First-principles data

4H-carborundum, substitutional Zr impurity at the C site, off-center Zr_C at the k site of the 4H polytype, q = +1, 1 unpaired electron, 1×10²⁰ defects cm⁻³, without phonon-carrier scattering, isotropic average
functional: r2SCAN + T-matrix and Boltzmann transport
remark: this method missed its lab check on dopants that give free carriers; the defect's scattering is probably a little low; leaves out scattering by the defect's spin or reorientation
suppression of the phonon thermal conductivity at 300 K: 69 %
defect-induced thermal resistivity at 300 K: 5.1 m K/kW